First-principles data

Within r2SCAN+rVV10, the reaction O-Pd(acac)* + HCOOH → O-Pd(O2CH)* + Hacac (co-reactant's ligand exchange; following O-H* + Pd(acac)2 → O-Pd(acac)* + Hacac; the grafted Pd is bonded to one O and one OH of the surface) on (101)-oriented alpha-cristobalite SiO2 with a silanol number of 4.9 OH/nm2 (all single silanols) (1.63 nm² cell) (remark: charges from the smooth valence density) is found to have an AIM charge of the reacting Pd atom in the transition structure of 0.99 e and an AIM charge of the reacting H atom in the transition structure of 0.67 e.